{"compound": "Sr6NiPt", "space_group": "No. 149", "method": "HSE", "polycrystalline shear wave velocity [km s⁻¹]": 1.744, "Debye temperature from elastic constants [K]": 165.4}